Simulation summary

optB88-vdW//rev-vdW-DF2 run on CH₃Cl adsorbate on a Sc/Si-terminated ScSi(010) slab (bulk axes c < a < b) (remark: the same calculation in rev-vdW-DF2 missed its lab check; the program warned about an electronic state) finished: chemisorption or physisorption energy (negative if bound) = -0.67 eV, formation energy relative to CH₄(g), HCl(g) and H₂(g) = 0.15 eV
rev-vdW-DF2//r2SCAN+rVV10 run on BF3 adsorbed on Si0.5Ge0.5(100)-(2×1), with one H on each dimer atom, coverage 0.82 per nm², intact (remark: not checked against measurements; one random arrangement of the alloy) finished: E_slab+ads − E_slab − E_ads,free = -0.18 eV
r2SCAN+rVV10 run on RuO₄ on hydroxyl-covered monoclinic HfO₂ (-111) with μ1-OH, bridging OH and H₂O densities of 2.3, 2.3 and 2.3 nm⁻², respectively, adsorbed as the whole molecule, 0.76 per square nanometre (remark: not checked against measurements; a bond of the surface opens) finished: E_slab+ads − E_slab − E_ads,free = -1.01 eV
r2SCAN+rVV10 run on CO(ads) on bare cubic-phase TaN(100), distorted, adsorbed as the whole molecule, 0.65 per square nanometre (remark: this method missed its lab check; the thin slab distorts; the surface is metastable, as it has a lower form; at best metastable, as a reacted form is lower in r2SCAN+rVV10; a bond of the surface opens) finished: E_slab+ads − E_slab − E_ads,free = -2.62 eV